As2MoP2W (Cm, no. 8) (-1% equibiaxial strain in (100)) was studied in r²SCAN, where its cell length a equals 11.52 angstrom, its unit-cell edge length b equals 3.198 angstrom, its c equals 5.111 angstrom, its density equals 8.668 g/cm3, its mean NN distance equals 2.345 angstrom and its shortest As–neighbor distance in the first coordination shell equals 2.273 angstrom.